crystal  space group  system  functional  surface energy [J/m2]
LuScRh2  Fm-3m  (111) surface  r²SCAN  1.87
SiBr₂Cl₂  P2₁/c, No. 14  (100) surface  r2SCAN+rVV10  0.09
Nb2Sn  I4/mmm  (110) surface  r²SCAN  1.66
Na₇Sr₈CaMn₈H₄₈  F222, No. 22  (12̄1) surface  r²SCAN  0.48